Computed values

Task: estimate the ωB97M-V//ωB97X-D3(BJ) result for the product complex of the gas-phase silylation Ir(MeCp)(chd) + SiH4 → Ir(SiH3)(chd) + MeCpH (singlet; MeCpH: 1-methylcyclopentadiene, chd: 1,3-cyclohexadiene) (remark: not checked against measurements).
Answer: ΔH(298 K) relative to separated reactants -23.6 kJ/mol